Computed values

| compound | space group | system | method | remark | result |
|---|---|---|---|---|---|
| zinc-blende aluminum arsenide | F-43m | Ge dopant on an Al site, defect charge +1, carrier-phonon scattering not included | HSE06 (partly with r²SCAN force constants) + T-matrix and Boltzmann transport | the same calculation in r2SCAN missed its lab check on dopants that give free carriers; the defect's scattering is probably a little low | κ_lat(300 K) at a defect concentration of 1×10¹⁷ cm⁻³ 100 W/(m·K); 300 K lattice thermal conductivity at a defect density of 1E18 cm-3 99.2 W/(m·K); 300 K lattice thermal conductivity at a defect density of 1E19 cm-3 92.4 W/(m·K); κph (T = 300 K, N_def = 1 × 10²⁰ cm⁻³) 61.4 W/(m·K); phononic thermal conductivity at room temperature with 1 × 10²¹ defects per cubic centimetre 25.0 W/(m·K) |
| 4H-silicon carbide | P6_3mc | Cu dopant on a C site, 4H phase, Cu displaced from the quasi-cubic C site on relaxation, +3 charge state, without phonon-electron scattering, isotropic average | r²SCAN + T-matrix and Boltzmann transport | this method missed its lab check on dopants that give free carriers; the defect's scattering is probably a little low; may not be converged in the phonon mesh | κ_lat(300 K) at a defect concentration of 1×10¹⁷ cm⁻³ 425 W/(m·K); 300 K lattice thermal conductivity at a defect density of 1E18 cm-3 402 W/(m·K); 300 K lattice thermal conductivity at a defect density of 1E19 cm-3 312 W/(m·K); κph (T = 300 K, N_def = 1 × 10²⁰ cm⁻³) 148 W/(m·K) |
| zinc-blende GaAs | F-43m | interstitial Fe, neutral, 2 unpaired electrons, 1e20 defects/cm³ | r²SCAN + T-matrix and Boltzmann transport | this method missed its lab check; leaves out scattering by the defect's spin or reorientation | lattice thermal conductivity κL at room temperature with the defect modeled as a massless force-constant perturbation 30.3 W/(m·K) |
| wurtzite aluminum nitride | - | H dopant on a N site, neutral, off-site H, vacancy–interstitial-like, directionally averaged | HSE06 (partly with r²SCAN force constants) + T-matrix and Boltzmann transport | the same calculation in r2SCAN missed its lab check | κ_lat(300 K) at a defect concentration of 1×10¹⁷ cm⁻³ 339 W/(m·K); 300 K lattice thermal conductivity at a defect density of 1E18 cm-3 330 W/(m·K); 300 K lattice thermal conductivity at a defect density of 1E19 cm-3 271 W/(m·K); κph (T = 300 K, N_def = 1 × 10²⁰ cm⁻³) 133 W/(m·K); phononic thermal conductivity at room temperature with 1 × 10²¹ defects per cubic centimetre 41.7 W/(m·K) |
| silicon-I | - | Li interstitial, +1 charge state, 1 × 10²⁰ defects per cm³, excluding phonon scattering by free carriers | PBEsol (partly with r²SCAN force constants) + T-matrix and Boltzmann transport | the same calculation in r2SCAN missed its lab check on dopants that give free carriers | lattice thermal conductivity κL at room temperature with the defect modeled as a massless force-constant perturbation 113 W/(m·K) |
| BN | F-43m | Y on B's site, neutral, 1e20 defects/cm³ | PBEsol (partly with r²SCAN force constants) + T-matrix and Boltzmann transport | the same calculation in r2SCAN missed its lab check; from a small supercell, whose images affect the defect strongly | lattice thermal conductivity at room temperature with a boundary scattering length of 20 nm 55.3 W/(m·K); lattice thermal conductivity at room temperature with a boundary scattering length of 100 nm 128 W/(m·K); lattice thermal conductivity at room temperature with a boundary scattering length of 1000 nm 202 W/(m·K) |
| zinc-blende indium phosphide | - | C dopant on an In site, defect charge +1, carrier-phonon scattering not included | PBEsol (partly with r²SCAN force constants) + T-matrix and Boltzmann transport | the same calculation in r2SCAN missed its lab check on dopants that give free carriers; the defect's scattering is probably a little low | κ_lat(300 K) at a defect concentration of 1×10¹⁷ cm⁻³ 51.0 W/(m·K); 300 K lattice thermal conductivity at a defect density of 1E18 cm-3 49.6 W/(m·K); 300 K lattice thermal conductivity at a defect density of 1E19 cm-3 40.9 W/(m·K); κph (T = 300 K, N_def = 1 × 10²⁰ cm⁻³) 21.4 W/(m·K); phononic thermal conductivity at room temperature with 1 × 10²¹ defects per cubic centimetre 9.02 W/(m·K) |
| β-gallium oxide | C2/m | Ta dopant on a Ga site, direction-averaged, octahedral Ga position, defect charge +2, N_defect = 1 x 10^20 cm^-3, carrier scattering of phonons omitted | r²SCAN + T-matrix and Boltzmann transport | this method missed its lab check on dopants that give free carriers; the defect's scattering is probably a little low | κ_lat at room temperature with the defect modeled as a pure force-constant perturbation 15.7 W/(m·K) |
| monoclinic hafnium oxide | P2_1/c | Si dopant on a Hf site, charge state -2, free-carrier scattering neglected, defect concentration 1×10²⁰ cm⁻³, lattice parameters a < b < c | r²SCAN + T-matrix and Boltzmann transport | this method missed its lab check on dopants that give free carriers; the defect's scattering is probably a little low; the host's anharmonic force constants fit less well than usual | lattice contribution to the thermal conductivity parallel to a at room temperature 10.8 W/(m·K); lattice thermal conductivity along the b axis at room temperature 11.9 W/(m·K); lattice contribution to the thermal conductivity normal to both the a and b axes at room temperature 9.17 W/(m·K) |
| B3 aluminum phosphide | - | Sb dopant on an Al site, neutral, defect concentration 1 × 10²⁰ cm⁻³ | HSE06 (partly with r²SCAN force constants) + T-matrix and Boltzmann transport | the same calculation in r2SCAN missed its lab check; from a small supercell, whose images affect the defect strongly; rough, as an atom is too loosely held to be harmonic; the force constants are rough | lattice thermal conductivity at room temperature with defect scattering from the mass difference only 46.2 W/(m·K); κ_lat at room temperature with the defect modeled as a pure force-constant perturbation 36.0 W/(m·K) |
| α-alumina | R-3c | vacancy on the Al sublattice, -3 charge state, 1 × 10²⁰ defects per cm³, excluding scattering by free carriers, isotropic average | PBEsol (partly with r²SCAN force constants) + T-matrix and Boltzmann transport | the same calculation in r2SCAN missed its lab check on dopants that give free carriers; the defect's scattering is probably a little low; the change in the bonds probably reaches beyond the atoms calculated; a lower structure may have been missed; this charge state may not be the stable one | lattice thermal conductivity at room temperature with a boundary scattering length of 20 nm 10.0 W/(m·K); lattice thermal conductivity at room temperature with a boundary scattering length of 100 nm 15.7 W/(m·K); lattice thermal conductivity at room temperature with a boundary scattering length of 1000 nm 23.0 W/(m·K) |
| indium gallium zinc oxide (ZnInGaO4) | R3m | Mg dopant on an In site, ordered host, defect charge -1, defect density 1E20/cm³, carrier scattering of phonons omitted, direction-averaged | PBEsol (partly with r²SCAN force constants) + T-matrix and Boltzmann transport | the same calculation in r2SCAN missed its lab check on dopants that give free carriers; the defect's scattering is probably a little low; the real, disordered material conducts heat much less well | lattice thermal conductivity at room temperature with a boundary scattering length of 20 nm 5.07 W/(m·K); lattice thermal conductivity at room temperature with a boundary scattering length of 100 nm 8.92 W/(m·K); lattice thermal conductivity at room temperature with a boundary scattering length of 1000 nm 15.2 W/(m·K) |